DFT results

## chalcopyrite copper aluminum disulfide (I-42d)
HSE06 results
calculated bandgap energy: 3.1 eV
measured: band gap 3.5 eV (chalcopyrite, 298 K)